| Crystal | Symmetry | System | Functional | Remark | Density of states within about 0.4 eV of the Fermi energy [states/eV per atom] |
|---|---|---|---|---|---|
| ScHfPd6 | P4/mmm | Co replacing Pd (next to 8 Pd and 4 Sc), 1 in 24 | r²SCAN+rVV10 | doubtful | 0.217 |
| BaNi2Si | P63/mmc | neutral Si vacancy, 32-atom cell | LDA | - | 0.727 |